First-principles data

Compound, System, Method, Remark, Isotropic ⁹¹Zr hyperfine coupling a [MHz]
monoclinic O₂Zr, "Ti_Zr–V_O, charge 0, spin 1, on the O site with 3 Zr at a mean 2.09 Å, about C1 symmetry, nucleus: Zr with 6 O at 2.04 to 2.16 Å, 4.14 Å from the atom with the most spin", DD-PBE0 on HSE06 geometries, hardly checked against measurements for such a metal; the isotropic part is numerically unsure by about 3 MHz; the isotropic part lacks core polarization, -21.7